Computed values

formula & symmetry & case & theory & average displacement of first-nearest-neighbor atoms away from the defect site [angstrom] & maximum host-atom displacement [angstrom] \\
\hline
TiNi9Sb2 & P4/mmm & neutral Ti vacancy, 48-atom cell & r2SCAN & -0.039 & 0.078 \\
Ba$_{2}$SiS$_{4}$ & Ama2, orthorhombic & v$_{Ba}^{0}$ (11-fold site), 28-atom cell & HSE06 & -0.357 & 0.507 \\